Simulation summary

1. Zr$_4$Ru$_3$Ir [#47]: r²SCAN ε$_2$^inter(3 eV) 18, ε$_2$^inter(5 eV) 14
2. Ca5Pd6Ge6 [Im-3m]: r²SCAN ε$_2$^inter(3 eV) 9.5, ε$_2$^inter(5 eV) 5.8
3. MgNi$_3$B$_2$ [#181]: r²SCAN ε$_2$^inter(3 eV) 11, ε$_2$^inter(5 eV) 8.3
4. YbF$_2$ [#136]: r²SCAN ε$_2$^inter(0.5 eV) 0.91, ε$_2$^inter(0.75 eV) 0.32, ε$_2$^inter(1 eV) 0.20, ε$_2$^inter(1.25 eV) 0.17, ε$_2$^inter(1.5 eV) 0.17, ε$_2$^inter(2 eV) 0.32
5. Mn2NiCuSb2 [R3m]: r²SCAN ε$_2$^inter(3 eV) 18, ε$_2$^inter(5 eV) 9.8
6. LuNi2Ge2 [I4/mmm]: r²SCAN ε$_2$^inter(0.5 eV) 52, ε$_2$^inter(0.75 eV) 35, ε$_2$^inter(1 eV) 23, ε$_2$^inter(1.25 eV) 14, ε$_2$^inter(1.5 eV) 11, ε$_2$^inter(2 eV) 9.7
7. V$_5$W$_{11}$ [#123]: r²SCAN ε$_2$^inter(3 eV) 21, ε$_2$^inter(5 eV) 23
8. LaNiC [#131]: r²SCAN ε$_2$^inter(0.5 eV) 11, ε$_2$^inter(0.75 eV) 21, ε$_2$^inter(1 eV) 27, ε$_2$^inter(1.25 eV) 18, ε$_2$^inter(1.5 eV) 15, ε$_2$^inter(2 eV) 12